Simulation summary

Compound & Symmetry & Method & Result \\
\hline
CaCu2AlS4 & I-42m & DFT (r2SCAN) & field gradient Vzz (Ca) 0.39 ×10²¹ V/m²; field gradient's asymmetry (Ca) 0.00; quadrupole coupling size (Ca) 0.380 MHz; highest NQR line (Ca) 0.081 MHz; field gradient Vzz (Cu) 2.03 ×10²¹ V/m²; field gradient's asymmetry (Cu) 0.00 \\
ScFeNi2C & P4/mmm & DFT (r2SCAN) & field gradient Vzz (Ni) -1.58 ×10²¹ V/m²; field gradient's asymmetry (Ni) 0.57; quadrupole coupling size (Ni) 6.21 MHz; highest NQR line (Ni) 3.27 MHz; field gradient Vzz (C) -0.55 ×10²¹ V/m²; field gradient's asymmetry (C) 0.00 \\
LiCeBiS4 & Imma & r²SCAN+rVV10 & field gradient Vzz (Li) -0.01 ×10²¹ V/m²; field gradient's asymmetry (Li) 0.83; quadrupole coupling size (Li) 0.0098 MHz; highest NQR line (Li) 0.0054 MHz; field gradient Vzz (Ce) 5.73 ×10²¹ V/m²; field gradient's asymmetry (Ce) 0.31 \\
Pd14AgSb & P4/mmm & DFT (r2SCAN) & field gradient Vzz (Ag) -0.14 ×10²¹ V/m²; field gradient's asymmetry (Ag) 0.00; field gradient Vzz (Sb) -2.33 ×10²¹ V/m²; field gradient's asymmetry (Sb) 0.00; quadrupole coupling size (Sb) 30.6 MHz; highest NQR line (Sb) 9.19 MHz \\
SrAgZn2In & Imm2 & DFT (r2SCAN) & field gradient Vzz (Sr) 2.64 ×10²¹ V/m²; field gradient's asymmetry (Sr) 0.37; quadrupole coupling size (Sr) 19.5 MHz; highest NQR line (Sr) 3.21 MHz; field gradient Vzz (Ag) 4.52 ×10²¹ V/m²; field gradient's asymmetry (Ag) 0.81 \\
Sc5Mg2Pd2Pt & P4/mbm & DFT (r2SCAN) & field gradient Vzz (Mg) -0.59 ×10²¹ V/m²; field gradient's asymmetry (Mg) 0.56; quadrupole coupling size (Mg) 2.84 MHz; highest NQR line (Mg) 0.808 MHz; field gradient Vzz (Pd) 8.37 ×10²¹ V/m²; field gradient's asymmetry (Pd) 0.98 \\
Ra2BiI & R-3m & r²SCAN+rVV10 & field gradient Vzz (I) -4.86 ×10²¹ V/m²; field gradient's asymmetry (I) 0.00; quadrupole coupling size (I) 80.8 MHz; highest NQR line (I) 24.2 MHz \\
CuMgRhF6 & P42nm & DFT (r2SCAN) & field gradient Vzz (Cu) -2.02 ×10²¹ V/m²; field gradient's asymmetry (Cu) 0.74; quadrupole coupling size (Cu) 10.8 MHz; highest NQR line (Cu) 5.85 MHz; field gradient Vzz (Mg) 0.72 ×10²¹ V/m²; field gradient's asymmetry (Mg) 0.36 \\